Computed values

MnFe2Ru (110) in P4/mmm, No. 123
functional: r2SCAN
surface energy: 2.49 J/m²

ZrRuO4 in P21212
functional: a test of r2SCAN's magnetic order (no splitting calculated)
remark: not an altermagnet
mean altermagnetic splitting in HSE06: 0.000 eV

Rh3RuO8 in Immm, No. 71
functional: r2SCAN
remark: the magnetic order is undecided
net magnetic moment: 0.00 μB per atom

Ca2Pt2O5 in P21/c, No. 14
functional: r2SCAN
volume: 12.5 Å³ per atom

SiO(SO3) in Pmc21, No. 26
functional: r2SCAN+rVV10
calculated least direct gap: 4.96 eV

Y2MgSnO6 in P21/c, No. 14, spin-unpolarized
functional: r2SCAN+U+rVV10
volume: 11.8 Å³ per atom

In2AlAs3 in Cmc21, No. 36
functional: r2SCAN+rVV10
bulk modulus: 66 GPa

Sc2MoFe3 in P63/mmc, No. 194
functional: r2SCAN
density: 6.36 g/cm³
energy above competing phases: 78 meV/atom
cohesive energy: 4.66 eV/atom
states at Fermi level: 0.86 per eV per atom

Mn2PtAl in Cmcm, No. 63
functional: r2SCAN
density: 9.59 g/cm³
energy above competing phases: -26 meV/atom
cohesive energy: 4.59 eV/atom
states at Fermi level: 0.44 per eV per atom

KSb (101) in P21/c, No. 14
functional: r2SCAN
surface energy: 0.19 J/m²

K2Si2O5·10H2O in C2, No. 5
functional: r2SCAN+rVV10
density: 2.05 g/cm³
energy above competing phases: 11 meV/atom
cohesive energy: 4.05 eV/atom

Cd3SnP2S2 in Pmc21, No. 26
functional: r2SCAN+rVV10
calculated band gap: 0.74 eV

GaAlTiO5 in P2/c, No. 13, spin-unpolarized
functional: r2SCAN+U
calculated band gap: 3.39 eV

ScMn3Si in Cmcm, No. 63
functional: r2SCAN
formation energy: -0.21 eV per atom

Ba2YBiO6 in C2/m
functional: HSE06
calculated band gap: 3.82 eV

arsenic monofluoride in P31, No. 144
functional: r2SCAN+rVV10
volume: 19.4 Å³ per atom

Ca2LuY2Co5C5 in P42/mmc, No. 131
functional: r2SCAN
volume: 15.4 Å³ per atom

Mn2FeRe2F15 in R3c
functional: r2SCAN+U
bulk modulus: 22 GPa

NaBaPoBr in P4/nmm
functional: r2SCAN
formation energy: -1.73 eV per atom

Zr3Nb2Ge3 in C2/m, No. 12
functional: r2SCAN
volume: 18.4 Å³ per atom

Ti3Nb2Sb in P-3m1, No. 164
functional: r2SCAN
formation energy: -0.25 eV per atom

BiSe2 in C2/m
functional: r2SCAN+D4
formation energy: -0.33 eV per atom

MnCo4Ru2B5 in P-3m1, No. 164
functional: r2SCAN
bulk modulus: 215 GPa

Pb3ZrO5 in P21/c, No. 14
functional: r2SCAN+rVV10
density: 8.55 g/cm³
energy above competing phases: 38 meV/atom
cohesive energy: 5.36 eV/atom

NiFe2S3 in R-3c, No. 167
functional: r2SCAN
volume: 15.0 Å³ per atom

Rh2SbTe6 in R-3
functional: r2SCAN
net magnetic moment: 0.00 μB per atom

(ClO2F)2·HF in P1, No. 1
functional: r2SCAN+rVV10
bulk modulus: 11 GPa

calcium fluoride in P4/mmm, No. 123
functional: r2SCAN
calculated band gap: 5.81 eV
expt.: CaF2 (Fm-3m): band gap = 12.5 eV

Nb2VN3 in P63/mmc, No. 194
functional: r2SCAN
largest atomic moment: 1.27 μB
magnetisation: 0.00 T
size of the spin polarisation at Fermi level: 0.00 %
lead of parallel spins over the best other order: -189 meV per magnetic atom

VWSi2 in Pmn21, No. 31
functional: r2SCAN
volume: 13.5 Å³ per atom

SnGeO in P63mc
functional: r2SCAN+rVV10
formation energy: -0.56 eV per atom

FeIr3 in Pm-3m, (110) surface
functional: r2SCAN
work function: 4.84 eV